Calculated properties

With r2SCAN+rVV10, we obtain for CsBiCd2Br8 in C2/m a 5p orbital population per Cs atom (occupied states) of 6.0, a barycentre of the filled part of the Cs 5p band referenced to the valence band edge Ev of -6.77 eV, a 6s orbital population per Bi atom (occupied states) of 2.0, a barycentre of the filled part of the Bi 6s band referenced to the valence band edge Ev of -9.60 eV, a 6p orbital population per Bi atom (occupied states) of 2.0 and a 4d orbital population per Cd atom (occupied states) of 10. With r2SCAN+rVV10, we obtain for rhombohedral ScCl3 in #148 an electron band mass of 5.10 m0. With r2SCAN+rVV10, we obtain for orthorhombic GdO(NO3) in #39 a 2p orbital population per O atom (occupied states) of 4.5 and a barycentre of the filled part of the O 2p band referenced to the valence band edge Ev of -2.82 eV. Calculations on orthorhombic Ag2HgSCl2 in #36 with r2SCAN with spin–orbit coupling yield a r²SCAN bandgap including SOC of 1.62 eV. With r2SCAN meta-GGA, we obtain for hexagonal Sc4PbC2S in #187 a mean atomic volume of 17.1 Å3/atom. Calculations on triclinic C16H14O4S in #2 with r2SCAN+rVV10 shifted to the HSE06 gap yield a long-wavelength index of refraction of 1.75, an electronic dielectric constant of 3.05, a n(589 nm) of 1.79, a long-wavelength birefringence of 0.279, a refractive-index anisotropy at 589 nm of 0.320 and an Abbe coefficient of 21. Calculations on Ti3FeAl3Ge2 in P-62m with r2SCAN meta-GGA yield a Ti 3d PDOS at EF (states/eV/Ti atom) of 1.00, a Fe 3d PDOS at EF (states/eV/Fe atom) of 0.52, an Al 3p PDOS at EF (states/eV/Al atom) of 0.11, a Ge 4s PDOS at EF (states/eV/Ge atom) of 0.005 and a Ge 4p PDOS at EF (states/eV/Ge atom) of 0.050. With r2SCAN meta-GGA, we obtain for triclinic Hg2RhF8 in #2 an electron band mass of 19.00 m0.